Computed values

At the r2SCAN level, hexagonal Ca2RhZn3(10-10) (P63/mmc) (9.2-Å-thick slab) shows a surface energy γ of 0.78 J/m^2. At the PET-OMat-S (machine-learned potential) level, the (111) surface of Rb2MnI6 (Fm-3m) (19.2 Å film) shows a surface energy γ of 0.03 J/m^2. At the LDA level, the (110) surface of Pd3Te2 (Cmcm) (11.1 Å film) (remark: doubtful: it includes the strain energy of another functional's geometry) shows a surface energy γ of 1.01 J/m^2. At the vdW-DF3-opt1 level, the (100) surface of SrMg6La5 (Immm) (8.3 Å film) (remark: doubtful: it includes the strain energy of another functional's geometry) shows a surface energy γ of 0.83 J/m^2. At the PBEsol level, fcc Au(10-10) (11.1-Å-thick slab) shows a surface energy γ of 1.14 J/m^2. When Au (Fm-3m) is measured, the mean surface energy is 1.35 J/m² (solid-vapor). According to PBEsol, the (110) surface of SrPo (Fm-3m) (11.9 Å film) has a surface energy γ of 0.60 J/m^2. According to MACE-MPA-0 (machine-learned potential), monoclinic Pd8Au3(001) (C2/m) (9.7-Å-thick slab) has a surface energy γ of 1.43 J/m^2. At the PET-OMAD-S (machine-learned potential) level, the (110) surface of Y2TeSe (P4mm) (11.6 Å film) (remark: doubtful) shows a surface energy γ of 0.32 J/m^2. According to r²SCAN+D4, tetragonal ordered Ba0.5Ca0.5Au(110) (P4/mmm) (10.6-Å-thick slab) has a surface energy γ of 0.64 J/m^2. At the PET-OMat-S (machine-learned potential) level, orthorhombic Ti2Ni3Si4(110) (Cmce) (9.4-Å-thick slab) shows a surface energy γ of 1.81 J/m^2. At the LDA level, orthorhombic CaYCu2Ga4(010) (Amm2) (10.6-Å-thick slab) (remark: doubtful: it includes the strain energy of another functional's geometry) shows a surface energy γ of 1.47 J/m^2. According to PBEsol, the (10-10) surface of CoPt2 (P-62m) (12.6 Å film) has a surface energy γ of 2.10 J/m^2. According to r2SCAN, cubic Sc2RuNi(110) (Fm-3m) (8.9-Å-thick slab) has a surface energy γ of 1.87 J/m^2. At the r²SCAN+rVV10 level, monoclinic RbTiSe2(001) (C2/c) (5.5-Å-thick slab) (remark: doubtful: it includes the strain energy of another functional's geometry) shows a surface energy γ of 0.69 J/m^2. According to HISS+SOC, hexagonal Ca3PtAl3Sn2(10-10) (P-62m) (12.5-Å-thick slab) (remark: doubtful: it includes the strain energy of another functional's geometry) has a surface energy γ of 0.91 J/m^2. According to SevenNet-l3i5 (machine-learned potential), monoclinic Ba2YS3(010) (C2/m) (12.6-Å-thick slab) has a surface energy γ of 0.62 J/m^2. According to r2SCAN, orthorhombic K2TiF5(100) (Immm) (9.9-Å-thick slab) has a surface energy γ of 0.50 J/m^2. At the PBEsol level, L12 VCo3(111) (10.0-Å-thick slab) (remark: doubtful) shows a surface energy γ of 3.08 J/m^2. At the HISS+SOC level, orthorhombic NaCa3Bi2H(100) (Immm) (4.6-Å-thick slab) (remark: doubtful: it includes the strain energy of another functional's geometry) shows a surface energy γ of 0.62 J/m^2. According to r2SCAN, rhombohedral CdZn4SeTe4(11-20) (R3m) (4.3-Å-thick slab) has a surface energy γ of 0.22 J/m^2. According to SG4, orthorhombic MgY2(001) (Cmcm) (8.1-Å-thick slab) (remark: doubtful: it includes the strain energy of another functional's geometry) has a surface energy γ of 1.08 J/m^2. According to r2SCAN, tetragonal Ta4Mn(110) (I4/m) (15.3-Å-thick slab) has a surface energy γ of 2.86 J/m^2. At the PET-MAD-S 1.6 (machine-learned potential) level, tetragonal SrLa4Ag5(110) (P4/mmm) (5.3-Å-thick slab) (remark: doubtful: the cells may differ in a second way, such as a distortion that only some of them made, so their differences needn't come from the stated change) shows a surface energy γ of 0.72 J/m^2. According to PBEsol, the (11-20) surface of SrGeTeO6 (P312) (5.1 Å film) has a surface energy γ of 1.02 J/m^2. According to HSE06, tetragonal Zr4VCN4(110) (I4mm) (6.8-Å-thick slab) (remark: doubtful: it includes the strain energy of another functional's geometry) has a surface energy γ of 1.55 J/m^2. According to r2SCAN, the (110) surface of Sr3Bi2O (Cmcm) (7.5 Å film) has a surface energy γ of 0.67 J/m^2. At the PET-MAD-S 1.6 (machine-learned potential) level, the (100) surface of AuCu3 (I4/mmm) (5.6 Å film) shows a surface energy γ of 1.54 J/m^2. At the r²SCAN+rVV10+SOC level, tetragonal AuAg2In(100) (I-4m2) (8.3-Å-thick slab) (remark: doubtful: it includes the strain energy of another functional's geometry) shows a surface energy γ of 1.15 J/m^2. At the AM05 level, monoclinic Ag4Zn(100) (C2/m) (9.5-Å-thick slab) shows a surface energy γ of 1.35 J/m^2. At the PET-MAD-S 1.6 (machine-learned potential) level, L12 Pt3In(111) (Pm-3m) (9.2-Å-thick slab) shows a surface energy γ of 1.40 J/m^2. According to MACE-MPA-0 (machine-learned potential), trigonal CaMgPt2Al2(10-10) (P-3m1) (15.2-Å-thick slab) has a surface energy γ of 1.44 J/m^2. At the HSE06 level, the (0001) surface of YLuO3 (R-3) (9.9 Å film) shows a surface energy γ of 1.51 J/m^2.